According to PBE+D3(BJ), AsP (C2) has an average layer-to-layer distance of 5.266 angstrom.

At the DFT (PBE) level, an IrCoSi₂(0 0 1) slab (P2₁) (thickness t = 9.2 Å) shows a WF of 4.65 eV.

At the DFT (PBEsol) level, a neutral hafnium-site vacancy (V_{Hf}) (next to 2 C and 4 N) in ordered Hf₁.₅Zr₀.₅CN (I4/mmm) (32-atom host supercell, chemical potentials taken from the elemental phases) shows a ΔE_f of 5.26 eV.

At the PET-OMAD-S+D3(BJ) (machine-learned potential) level, a 2D sheet of ordered W₀.₅Mo₀.₅SSe (Pm) (1 layer thick) shows an enthalpy of formation of -0.69 eV/atom.